First-principles data

With r2SCAN, from the optical spectrum, we obtain for cubic La4O3N (Pm-3m) a plasma energy of the free electrons of 5.57 eV.
With r2SCAN, from the optical spectrum, we obtain for monoclinic Ba5Bi6O18 (C2/c) a plasma energy of the free electrons of 3.17 eV.
With r2SCAN, from the optical spectrum, we obtain for hexagonal Li2PtAl3O6 (P63/mmc) a plasma energy of the free electrons of 3.04 eV.
With r2SCAN+rVV10, from the optical spectrum, we obtain for rhombohedral La3Mg2As2S2 (R-3m) a plasma energy of the free electrons of 3.21 eV.